Simulation summary

According to rev-vdW-DF2, the reaction H2O* + O* → 2 OH* on N-terminated ε-TaN(10-11) (remark: not checked against measurements) has a ΔE of reaction with adsorbates at infinite separation of -0.72 eV.

At the r2SCAN+rVV10 level, the reaction O-H* + HfCp(NMe2)3 → O-Hf(C5H5)(NMe2)2* + HNMe2 (HfCp(NMe2)3 = (cyclopentadienyl)tris(dimethylamido)hafnium) at a full inhibitor layer of methanesulfonic acid (bound by MeSO3H + OH* → CH3SO3* + H2O; 4.2 per nm²), less one molecule per cell, on amorphous HfO2 film surface with an areal OH density of 6.7/nm² (supercell area of 1.19 nm²) (remark: not checked against measurements; a spectator ligand has slipped on or left its metal; one patch of a glass that a learned potential made; the reference layer relaxed to a lower form) shows a ΔE, separated reactants → adsorbed products of 0.58 eV.

At the HSE06-D3(BJ)//r2SCAN+rVV10 with a CCSD(T) cluster correction level, the etch step (*Ge)(*Si)SiH2 + H(g) → (*Ge)SiH3 + *Si• (H• breaking the Si-Si back bond; once the site has reacted with 1 H2) on Si0.5Ge0.5(100)-(2×1), with one H on each dimer atom (at a site with one Si that starts bonded to H at 1.49, H at 1.49, Si at 2.35 and Ge at 2.39 Å, whose 2.35 Å bond breaks, 1.22 nm² cell) (remark: not checked against measurements; one random arrangement of the alloy) shows a reaction energy from separated reactants to product of -1.07 eV.

At the rev-vdW-DF2 level, (CH3)3CNH2* → (CH3)3CNH* + H* on Mo(110) (remark: not checked against measurements) shows a ΔE of reaction with adsorbates at infinite separation of -0.88 eV.

At the rev-vdW-DF2 level, the CH2CCH* → CH2* + CHC* step on Si-terminated RhSi(011), MnP prototype, with b < a < c (remark: not checked against measurements) shows a ΔE of reaction with adsorbates at infinite separation of 0.69 eV.

At the r2SCAN+rVV10//rev-vdW-DF2 level, decomposition of surface-bound Ru(cyclo-CH2CHCHCHCHCH)(CO)3 to adsorbed Ru(CO)3 and adsorbed cyclo-CH2CHCHCHCHCH on ruthenium (10-11) (remark: this method puts whole depositions too far uphill; a ligand is bound by another atom than usual) shows a ΔE of reaction with adsorbates at infinite separation of -0.55 eV.

According to r2SCAN+rVV10//rev-vdW-DF2, the dissociation of adsorbed Cp into adsorbed cyclo[CCHCHCHCH] and an adsorbed H atom on the Si-terminated TaSi2(10-12) surface (remark: not checked against measurements) has a ΔE of reaction with adsorbates at infinite separation of -0.31 eV.

At the ωB97M-V//r2SCAN+rVV10 level, the reaction Hf-O-H* + ZrCl4 → Hf-O-ZrCl3* + HCl (next cycle's ligand exchange; following O-H* + HfCl4 → O-HfCl3* + HCl and then O-HfCl3* + H2O → O-HfCl2(OH)* + HCl and then O-HfCl2(OH)* + H2O → O-HfCl(OH)2* + HCl and then O-HfCl(OH)2* + H2O → O-Hf(OH)3* + HCl; the grafted Hf is bonded to one O and one OH of the surface) on α-cristobalite SiO2(101) with single silanols (one OH per surface Si) at 4.9 per nm² (surface supercell of 1.63 nm²) (remark: not checked against measurements) shows a reaction energy ΔE, separated reactants → separated products of -0.62 eV, an energy of the separated products relative to the separated reactants, at the best site found of -0.78 eV, an E(adsorbed products) − E(separated reactants), before desorption of -0.90 eV and an energy of desorption of the gaseous product of 0.28 eV.

According to r2SCAN+rVV10, the reaction MoF6 → MoF5* + F* (dissociative adsorption) on bare W(110) (1.13 nm² cell) (remark: not checked against measurements; other bonds change too) has a reaction energy relative to the separated reactants of -5.92 eV.

At the RPBE//rev-vdW-DF2 level, *CH2CH → *CH2 + *CH on the Al-terminated (110) facet of Al3Ti (remark: not checked against measurements) shows a ΔE of reaction with adsorbates at infinite separation of -0.02 eV.

According to rev-vdW-DF2, the elementary step CH3C(O)CHCCH2* → CH3CO* + CH2CCH* on Si-terminated IrSi(011) (b < a < c setting) (remark: not checked against measurements) has a ΔE of reaction with adsorbates at infinite separation of 0.27 eV.

At the RPBE//r2SCAN+rVV10 level, the reaction SiHCl* → SiCl* + H* (decomposition of an adsorbed fragment; the group's H moves to a surface Si atom that is bonded to its site) bridging neighbouring atoms of two dimers in one row (Si and Si) on otherwise clean silicon (001)-(2×1) surface (surface supercell of 2.36 nm²) (remark: not checked against measurements) shows a reaction energy to the product, at the best site found of -0.49 eV.

At the r2SCAN+rVV10//rev-vdW-DF2 level, scission of chemisorbed SiH3CH3 into adsorbed SiH2CH3 and adsorbed H on CsCl-type RuSi(110) with Ru/Si termination (remark: not checked against measurements) shows a ΔE of reaction with adsorbates at infinite separation of 0.06 eV.

According to r2SCAN+rVV10, the reaction Sn-O + HF → Sn-F + H-O of one molecule with one Sn-O bond in SnO2 with an amorphous structure (lowest-lying among such bonds considered) (remark: this method missed its lab check on reaction energies; a learned potential made the glass; the search is unsure in glasses with a metal; the attacked bond doesn't fully break) has a reaction energy relative to the gas-phase molecule and the pristine glass (negative = exothermic) of -1.84 eV.

According to RPBE//r2SCAN+rVV10, the reaction AlMe2(OiPr) → C5H12AlO* + H* (by C-H scission, on the surface's metal atoms; AlMe2(OiPr) = isopropoxodimethylaluminium) on bare TiN(100) (1.16 nm² cell) (remark: not checked against measurements) has a ΔE, separated reactants → adsorbed products of 0.52 eV.

According to RPBE//rev-vdW-DF2, the reaction Mo(CH3C(CH2)(CH3)N)((CH3)3CN)* → Mo((CH3)3CN)* + CH3C(CH2)(CH3)N* on Si-terminated tetragonal MoSi2(112) (remark: this method puts whole depositions too far uphill; the surface itself rearranges) has a ΔE of reaction with adsorbates at infinite separation of 0.12 eV.

According to rev-vdW-DF2//r2SCAN+rVV10, the reaction RuO4 → RuO3* + O* on bare NiSi(010), in the setting Pnma, whose b is the shortest axis (1.13 nm² cell) (remark: not checked against measurements; a structure isn't fully relaxed; other bonds change too; the slab has a lower form) has a reaction energy from the separated reactants to the adsorbed products, with the surface annealed of -8.16 eV.

At the HSE06-D3(BJ)//r2SCAN+rVV10 level, the reaction [C2H3O2]* + MoO2Br2 → Br* + [C2H3O2]MoO2Br at a full inhibitor layer of acetic acid (bound by AcOH + NH2* → C2H3O2* + NH3; 4.3 per nm²), less one molecule per cell, on amorphous Si3N4 with surface densities of 4.3 NH2 and 4.3 NH per nm² (supercell area of 1.16 nm²) (remark: not checked against measurements; its edge-sharing tetrahedra may be unusually reactive; one patch of a glass that a learned potential made; the slab has a lower form) shows an overall reaction energy, separated reactants to separated products of 0.38 eV.

At the RPBE//rev-vdW-DF2 level, the carbon-depositing step CCHCHCHCC* → CCHCHCHC* + C* on the (211) face of iridium (remark: not checked against measurements) shows a ΔE of reaction with adsorbates at infinite separation of -0.15 eV.

According to rev-vdW-DF2, the reaction CH3C(O)CHC(CH2)O* + O* → CH2C(O)CHC(CH2)O* + OH* on Rh(111) (remark: not checked against measurements) has a ΔE of reaction with adsorbates at infinite separation of -0.11 eV.

According to r2SCAN+rVV10, the reaction Ru(tmm)(CO)3 → Ru(tmm)(CO)2* + CO* (Ru(tmm)(CO)3 = tricarbonyl(trimethylenemethane)ruthenium) at a full inhibitor layer of CF3COOH (bound by CF3COOH → C2O2F3* + ½ H2; 6.1 per nm²), less one molecule per cell, on bare (111) face of copper (supercell area of 1.48 nm²) (remark: not checked against measurements; a surface atom is drawn up, over an unknown barrier; the inhibitors move aside, over an unknown barrier) has a ΔE, separated reactants → adsorbed products of 0.96 eV.

According to rev-vdW-DF2, *Al(C2H5)(CH3O) → *Al(C2H5) + *CH3O on the Al-terminated (110) facet of Al3Ta (remark: this method puts whole depositions too far uphill) has a ΔE of reaction with adsorbates at infinite separation of 0.62 eV.

At the r2SCAN+rVV10//rev-vdW-DF2 level, the reaction AlH(CH3)2Cl* + ScCl2* → Al(CH3)2Cl* + ScHCl2* on Al/Sc-terminated Al3Sc(111) (remark: this method puts whole depositions too far uphill) shows a ΔE of reaction with adsorbates at infinite separation of -0.12 eV.

At the RPBE//rev-vdW-DF2 level, CH2C(CH)NC(CH3)NC(CH2)CH2* → CH2C(CH2)NC(CH3)NCCH2* + CH* over Ni-terminated δ-Ni2Si (100) (b < a < c) (remark: not checked against measurements) shows a ΔE of reaction with adsorbates at infinite separation of 0.83 eV.

According to r2SCAN+rVV10//rev-vdW-DF2, the reaction MoO(NH3)Cl* → MoO(HCl)(NH2)* on Mo/N-terminated β-Mo2N(001) (remark: this method puts whole depositions too far uphill) has a ΔE of reaction with adsorbates at infinite separation of 2.30 eV.

At the HSE06-D3(BJ)//r2SCAN+rVV10 level, the reaction O-H* + Mo(NMe2)4 → O-Mo(NMe2)3* + HNMe2 (Mo(NMe2)4 = tetrakis(dimethylamido)molybdenum) on native oxide of Co metal (wurtzite CoO(0001) model, 5.7 bridging OH groups per nm²) (supercell area of 1.40 nm²) (remark: not checked against measurements) shows a ΔE, separated reactants → adsorbed products of -2.02 eV, an overall reaction energy, separated reactants to separated products of -1.36 eV and an energy required to desorb the gaseous product of 0.66 eV.

At the HSE06-D3(BJ)//r2SCAN+rVV10 level, the reaction H* + H* → H2(g) (recombinative desorption) at neighbouring atoms of two dimers in one row (Si-H and Si-H) on otherwise clean silicon(001)-2×1 with one phosphorus atom in the nearest like top site not bonded to the site (surface supercell of 2.36 nm²) (remark: not checked against measurements; a bare dimer is flat rather than buckled in some state) shows an E_rxn to fully separated products of 1.94 eV and a reaction energy with products still adsorbed of 2.10 eV.

At the rev-vdW-DF2 level, the reaction CH* → C* + H* on Si-terminated tetragonal WSi2(112) (remark: not checked against measurements; the surface itself rearranges) shows a ΔE of reaction with adsorbates at infinite separation of 0.81 eV.

At the RPBE//rev-vdW-DF2 level, Ni(tmeda)Cl2 + AlCl3 → Ni(tmeda)Cl + AlCl4 with each species adsorbed on Al/Ni-terminated NiAl(110) (tmeda: tetramethylethylenediamine) (remark: this method puts whole depositions too far uphill) shows a ΔE of reaction with adsorbates at infinite separation of -0.41 eV.

At the HSE06-D3(BJ)//r2SCAN+rVV10 level, the reaction Mo(C6H6)2 → Mo(C6H6)* + C6H6 at a full inhibitor layer of acetylacetone (enol) (bound by Hacac + OH* → C5H7O2* + H2O; 3.6 per nm²), less one molecule per cell, on amorphous Al2O3 film surface with an areal OH density of 7.2/nm² (supercell area of 1.11 nm²) (remark: not checked against measurements; a structure isn't fully relaxed; one patch of a glass that a learned potential made; the slab has a lower form) shows an overall reaction energy, separated reactants to separated products of 2.18 eV.

At the rev-vdW-DF2 on r2SCAN+rVV10 geometries level, the reaction Si-O + H2 → Si-H + H-O of one molecule with one Si-O bond in porous methylated silica glass (SiCOH) containing two CH3 groups per three Si (modeled by Si27C18O45H54) (lowest-lying among such bonds considered) (remark: the same calculation in r2SCAN+rVV10 missed its lab check on reaction energies; the glass is a bond-switching model) shows a reaction energy relative to the gas-phase molecule and the pristine glass (negative = exothermic) of 0.90 eV.

According to rev-vdW-DF2, the reaction SiOCH3* → CH3O* + Si* on Si-terminated HfSi(210) (axes b < c < a) (remark: not checked against measurements) has a ΔE of reaction with adsorbates at infinite separation of -0.24 eV.